When aqueous [ZnBr2(H2O)2] (tetrahedral, singlet) is calculated with B3LYP-D4/C-PCM with no outer waters, the bond length d(Zn-Br) is 2.383 Å and the Zn–OH2 bond length is 2.083 Å.